- Ge2Sb2O (Cmc21): LDA (remark: doubtful: it relaxed to a cell whose proportions differ from the given one's by over 8%; without LO-TO splitting) ω_max(Γ) 579 cm-1
- L21 VFe2Si, at 7.5 GPa: LDA (remark: without LO-TO splitting) ω_max(Γ) 387 cm-1
- Sc4IrZn3 (P4/mmm, No. 123): PBEsol (remark: without LO-TO splitting) ω_max(Γ) 265 cm-1
- TiRu2RhAl2 (Cmmm, No. 65), +2.4% uniaxial strain along [010], other dimensions held: PBEsol (remark: without LO-TO splitting) ω_max(Γ) 330 cm-1
- rubidium hydride (RbH) (Pm-3m, No. 221): HSE06 (remark: without LO-TO splitting) ω_max(Γ) 361 cm-1
- CaAgZnSi2 (I-4m2), +3% biaxial strain in the (001) plane: PBEsol (remark: without LO-TO splitting) ω_max(Γ) 454 cm-1
- MgZn2PBr3 (Pm), on the lattice of CdZn2PBr3: r2SCAN (remark: without LO-TO splitting) ω_max(Γ) 396 cm-1
- CsBe4P2As (P4/mmm): r2SCAN (remark: without LO-TO splitting) ω_max(Γ) 599 cm-1
- KNaTiF6 (P312, No. 149): PBEsol (remark: without LO-TO splitting) ω_max(Γ) 583 cm-1
- HgZn4Se2Te3 (R3m, No. 160), -2.4% uniaxial strain along [11-20]: PBEsol (remark: without LO-TO splitting) ω_max(Γ) 216 cm-1
- Ta2WO8 (Cm, No. 8), +1.5% biaxial strain in the (001) plane: SevenNet-0 (machine-learned potential) (remark: without LO-TO splitting) ω_max(Γ) 819 cm-1
- Tl3RbS2 (P-4m2, No. 115), at 0.5 GPa: LDA (remark: without LO-TO splitting) ω_max(Γ) 195 cm-1